First-principles data

## O vacancy with added S near the amorphous Al2O3/amorphous InGa3Zn2O8 interface, in the amorphous Al2O3, 0.7 Å away from interface 1
HSE06 results
remark: one site in one model; includes a wider rearrangement of the stack; an unsure charge correction; its depth differs with its charge; this method missed its lab check
Fermi level above the amorphous InGa3Zn2O8 VBM at which charge states +3 and +2 have equal formation energy: 1.18 eV

## interstitial hydrogen near the interface between amorphous HfO2 and the underlying amorphous InGa3Zn2O8, site in a-InGa3Zn2O8 at 1.2 Å from interface no. 2, bound to 1 O in the +1 state and to 2 Zn in the -1 state
HISS results
remark: one site in one model; one charge is only metastable; the glass itself may hold the carrier; not converged with the cell's size; the same calculation in HSE06 missed its lab check
Fermi level above the amorphous InGa3Zn2O8 VBM at which charge states +1 and -1 have equal formation energy: 3.95 eV